Simulation summary

| Crystal | Case | Functional | Remark | ¹¹⁵In nuclear quadrupole coupling constant (C_Q) [MHz] |
|---|---|---|---|---|
| a-InGaZnO₄ cooled at a rate of 3 × 10¹² K/s | In atom (bonded to 6 O at 2.04 to 2.37 Å), defect-free, quenched sample 1 | HSE06 on r2SCAN geometries | such values missed their lab check, which had only other elements; a learned potential made the glass; the sign means little, as η is near 1 | 171 |